Simulation summary

r2SCAN+rVV10 run on orthorhombic CsCeSiS4 [Pnma, orthorhombic] finished: mean Bader charge (Cs) = 0.84 e, mean Bader charge (Ce) = 1.93 e, mean Bader charge (Si) = 2.70 e, mean Bader charge (S) = -1.37 e
r2SCAN shifted to the HSE06 gap run on Na2ZnPtO4 [P2/m] finished: refractive index at long wavelengths = 2.10, electronic permittivity = 4.40, refractive index at 589 nm = 2.17, birefringence at long wavelengths = 0.198, birefringence at 589 nm = 0.221, Abbe number = 22
r2SCAN run on tetragonal V2MoRu [P4/mmm, tetragonal] finished: field gradient Vzz (V) = 0.86 ×10²¹ V/m², field gradient's asymmetry (V) = 0.73, quadrupole coupling size (V) = 1.08 MHz, highest NQR line (V) = 0.219 MHz, field gradient Vzz (Mo) = -5.17 ×10²¹ V/m², field gradient's asymmetry (Mo) = 0.00
r2SCAN run on rhombohedral ScAu4Al3 [R-3m, rhombohedral] finished: plasma frequency = 5.66 eV, rms Fermi velocity = 7.40 ×10⁵ m/s, resistivity times mean free path = 12.2 ×10⁻¹⁶ Ω m², lowest plasma frequency = 5.52 eV, highest plasma frequency = 5.93 eV, resistivity times mean free path along best axis = 11.7 ×10⁻¹⁶ Ω m²